Formula, Symmetry, System, Theory, Remark, ΔE_sub [eV]
Ga3AlAs3Sb, "P3m1, No. 156", "Si incorporated on the Ga sublattice (Si_Ga) (site 3 of 3), 1 in 12", PBE, doubtful, 1.2
BeZnSe2, "I-42d, No. 122", "Au incorporated on the Zn sublattice (Au_Zn), 1 in 8", PET-OMat-S (machine-learned potential), -, 1.9
zinc gallium oxide (ZnGa2O4), "I4_1/amd, No. 141", "Sb incorporated on the Zn sublattice (Sb_Zn), 1 in 4", PBEsol, doubtful, 4.0
Ca4Ag2PbBi, "R-3m, No. 166", "Au incorporated on the Ag sublattice (Au_Ag), 1 in 8", PET-MAD-S 1.6 (machine-learned potential), -, -1.0